DFT results

a mean-field microkinetic model on RPBE//rev-vdW-DF2 (worse than guessing on published processes) run on TaSi₂-on-TaSi₂(10-12) thermal ALD (Si-terminated starting surface, Ta(CH₃O)₅ pulse then SiH₃Cl pulse), doses: 10 Pa for 2 s then 100 Pa for 10 s, with 5 s purges (remark: this model missed its lab check; growth from the precursor alone may be false; the model has no sink for the precursor's carbon, so any that stays limits growth; saturation is unsure, as dense layers rebuild the surface; no growth of TaSi2; that may be false, as this functional puts deposition too far uphill) finished: net Si gain per ALD cycle at a substrate temperature of 100 °C = 0.00 atoms/nm², net Ta gain per ALD cycle at a substrate temperature of 100 °C = 0.00 atoms/nm², net Si gain per ALD cycle at a substrate temperature of 200 °C = 0.00 atoms/nm², net Ta gain per ALD cycle at a substrate temperature of 200 °C = 0.00 atoms/nm², net Si gain per ALD cycle at a substrate temperature of 300 °C = 0.00 atoms/nm², net Ta gain per ALD cycle at a substrate temperature of 300 °C = 0.00 atoms/nm²
PBE0-D3(BJ)//ωB97X-D3(BJ) run on dissociative electron ionisation of an isolated ReOCl₃ molecule giving neutral ReOCl₂, Cl⁺ and 2 outgoing electrons (remark: not checked against measurements) finished: thermochemical threshold at 0 K = 16.19 eV
LC-ωPBE-D3(BJ)/SMD//B3LYP-D4 run on water attack on cluster-modeled SiO₂ (Si(OH)F₂-OSi(OH)₃) with Si-O bond rupture in aqueous solution, associative route in pure H₂O, 3 explicit waters in addition to the reactants (remark: this method missed its lab check; the change with temperature is unreliable) finished: decadic logarithm of the Eyring–Polanyi rate per bond in s⁻¹ at 80 °C in neat water = 5.4, decadic logarithm of the Eyring–Polanyi rate per bond in s⁻¹ at 160 °C in neat water = 5.1
r2SCAN-D4//ωB97X-D3(BJ) run on gas-phase dissociative ionization e⁻ + Ru(CO)4(thf) → Ru(CO)3(thf)⁺ + CO + 2 e⁻, thf: tetrahydrofuran (remark: not checked against measurements) finished: thermochemical threshold at 0 K = 8.07 eV